First-principles data

We ran PET-MAD-S 1.6 (machine-learned potential) on a 2D sheet of WSeTe (uniaxial Δa/a<sub>0</sub> = +0.5%, with a the shortest lattice vector) and found that its energy relative to the unstrained cell is 0.202 meV/atom and its uniaxial stress, positive in tension is 0.380 N/m.

We ran optB88-vdW on ordered Si<sub>0.5</sub>Sn<sub>0.5</sub> (space group #186) ((0001) plane strained biaxially by +1%) and found that its energy relative to the unstrained cell is 2.272 meV/atom and its mean in-plane stress, positive in tension is 1.150 GPa.

We ran PET-OMat-S+D3(BJ) (machine-learned potential) on ordered W<sub>0.5</sub>Mo<sub>0.5</sub>SSe (space group #187) (+2% uniaxial deformation along [1-100], cell otherwise fixed) and found that its energy relative to the unstrained cell is 4.508 meV/atom and its uniaxial stress, positive in tension is 3.793 GPa.

When ZrMoSi<sub>4</sub> (space group #3) (under uniaxial strain of -0.8% in the [001] direction) is calculated with SevenNet-l3i5 (machine-learned potential), the energy relative to the unstrained cell is 0.443 meV/atom and the uniaxial stress, positive in tension is -1.206 GPa.

When ordered Si<sub>0.5</sub>Ge<sub>0.5</sub> (space group #51) (sheared by +1.8% between the [010] and [100] axes) is calculated with MACE-MPA-0 (machine-learned potential), the energy relative to the unstrained cell is 0.682 meV/atom and the shear stress is 0.559 GPa.

When ordered Ga<sub>0.5</sub>Al<sub>0.5</sub>As<sub>0.5</sub>Sb<sub>0.5</sub> (space group #156) (under uniaxial strain of +1% in the [1-100] direction) is calculated with SevenNet-0+D3(BJ) (machine-learned potential), the energy relative to the unstrained cell is 0.465 meV/atom and the uniaxial stress, positive in tension is 0.584 GPa.

We ran MACE-MPA-0 (machine-learned potential) on L12 Ni<sub>3</sub>Mn (space group #221) ((111) plane strained biaxially by +0.5%) and found that its energy relative to the unstrained cell is 0.703 meV/atom and its mean in-plane stress, positive in tension is 1.946 GPa.

When MgZnO2 (space group R3m) (+2.4% biaxial strain in the (0001) plane, other dimensions held) is calculated with rigid-ion Morse (force field), the energy relative to the unstrained cell is 12.62 meV/atom and the mean in-plane stress, positive in tension is 6.700 GPa.

When a sheet of Hf3VSe8 (-0.8% biaxial strain in its plane) is calculated with PET-OMAD-S (machine-learned potential), the energy relative to the unstrained cell is 1.080 meV/atom and the mean in-plane stress, positive in tension is -0.591 N/m.

We ran Stillinger-Weber (force field) on ZnHgSSe (space group R3m) (-1% uniaxial strain along [11-20]) and found that its energy relative to the unstrained cell is 0.586 meV/atom and its uniaxial stress, positive in tension is -0.810 GPa.

When In2GaAlSb4 (space group Cm) (+4.5% biaxial strain in the (001) plane) is calculated with MACE-MPA-0 (machine-learned potential), the energy relative to the unstrained cell is 26.85 meV/atom and the mean in-plane stress, positive in tension is 2.807 GPa.

When ordered In<sub>0.5</sub>Al<sub>0.5</sub>N (space group #156) (under uniaxial strain of +1% in the [0001] direction) is calculated with PET-OMat-S (machine-learned potential), the energy relative to the unstrained cell is 1.176 meV/atom and the uniaxial stress, positive in tension is 2.821 GPa.

When Hf2TiVN4 (space group P4mm) (-3.6% uniaxial strain along [100]) is calculated with r2SCAN (remark: doubtful), the energy relative to the unstrained cell is 20.18 meV/atom.

When Al<sub>6</sub>As<sub>5</sub>Sb (space group #156) ((0001) plane strained biaxially by -0.5%) is calculated with GFN1-xTB (tight binding), the energy relative to the unstrained cell is 0.459 meV/atom and the mean in-plane stress, positive in tension is -0.656 GPa.

When ordered GeS<sub>0.25</sub>Se<sub>0.75</sub> (space group #6) (under uniaxial strain of +1% in the [001] direction) is calculated with LDA, the energy relative to the unstrained cell is 0.438 meV/atom and the uniaxial stress, positive in tension is 0.654 GPa.

When TiNbN2 (space group P4/mmm) (+0.8% uniaxial strain along [001]) is calculated with PBE, the energy relative to the unstrained cell is 1.031 meV/atom and the uniaxial stress, positive in tension is 4.203 GPa.

We ran PBE on TaNbAsP (space group Imm2) (+2% uniaxial strain along [100]) and found that its energy relative to the unstrained cell is 4.499 meV/atom and its uniaxial stress, positive in tension is 4.403 GPa.

When ordered In<sub>1.5</sub>Ga<sub>1.5</sub>N<sub>2</sub>As (space group #8) (+3% (001) biaxial strain, out-of-plane dimension fixed) is calculated with PBEsol (remark: doubtful), the energy relative to the unstrained cell is 17.82 meV/atom.

When TaNb<sub>2</sub>CN<sub>2</sub> (space group #71) (under uniaxial strain of +0.5% in the [010] direction) is calculated with PET-OMAD-S (machine-learned potential), the energy relative to the unstrained cell is 0.458 meV/atom and the uniaxial stress, positive in tension is 2.827 GPa.

When Fe<sub>6</sub>PtPd<sub>5</sub> (space group #123) (under uniaxial strain of -2.4% in the [100] direction) is calculated with MACE-MPA-0 (machine-learned potential), the energy relative to the unstrained cell is 6.419 meV/atom and the uniaxial stress, positive in tension is -6.324 GPa.

When cuprite Cu<sub>2</sub>O ((111) plane strained biaxially by +2.4%) is calculated with PET-OMAD-S (machine-learned potential), the energy relative to the unstrained cell is 1.125 meV/atom and the mean in-plane stress, positive in tension is 0.401 GPa.

We ran SevenNet-l3i5 (machine-learned potential) on beta-Si<sub>3</sub>N<sub>4</sub> (space group #176) ((0001) plane strained biaxially by +2.4%) and found that its energy relative to the unstrained cell is 19.37 meV/atom and its mean in-plane stress, positive in tension is 11.85 GPa.

We ran MACE-MPA-0 (machine-learned potential) on CdSnO<sub>3</sub> (space group #12) (under uniaxial strain of +1.2% in the [010] direction) and found that its energy relative to the unstrained cell is 0.982 meV/atom and its uniaxial stress, positive in tension is 1.849 GPa.

When alpha-BeSO<sub>4</sub> (-3% uniaxial deformation along [110], cell otherwise fixed) is calculated with MACE-MPA-0 (machine-learned potential), the energy relative to the unstrained cell is 1.873 meV/atom and the uniaxial stress, positive in tension is -1.570 GPa.

When Sc2AlN3 (space group Immm) (+1% biaxial strain in the (001) plane, other dimensions held) is calculated with PET-OMat-S (machine-learned potential), the energy relative to the unstrained cell is 3.393 meV/atom and the mean in-plane stress, positive in tension is 5.016 GPa.

When TiZr2Al (space group R-3m) (-1.6% uniaxial strain along [11-20]) is calculated with SevenNet-0 (machine-learned potential), the energy relative to the unstrained cell is -0.055 meV/atom and the uniaxial stress, positive in tension is 0.035 GPa.

We ran PW91 on 3C-SiC (space group #216) ((001) plane strained biaxially by +0.5%) and found that its energy relative to the unstrained cell is 0.583 meV/atom and its mean in-plane stress, positive in tension is 2.095 GPa.

We ran r2SCAN on CaCdZn10 (space group P6/mmm) (+3.6% uniaxial strain along [11-20], other dimensions held) (remark: doubtful) and found that its energy relative to the unstrained cell is 3.962 meV/atom.

We ran PET-OMat-S (machine-learned potential) on Ag<sub>12</sub>Sn<sub>3</sub>Sb (space group #25) (under uniaxial strain of +1% in the [100] direction) and found that its energy relative to the unstrained cell is 0.302 meV/atom and its uniaxial stress, positive in tension is 0.477 GPa.

We ran PBEsol on ordered NaCl<sub>0.8</sub>Br<sub>0.2</sub> (space group #166) (+2.4% (11-20) biaxial strain, out-of-plane dimension fixed) and found that its energy relative to the unstrained cell is 4.453 meV/atom and its mean in-plane stress, positive in tension is 1.239 GPa.

We ran vdW-DF-cx on Cd<sub>2</sub>PCl (space group #160) ((0001) plane strained biaxially by +0.8%) and found that its energy relative to the unstrained cell is 1.026 meV/atom and its mean in-plane stress, positive in tension is 0.780 GPa.

When O3-NaCoO<sub>2</sub> (space group #166) (+3% uniaxial deformation along [1-100], cell otherwise fixed) is calculated with PBEsol, the energy relative to the unstrained cell is 7.891 meV/atom and the uniaxial stress, positive in tension is 9.247 GPa.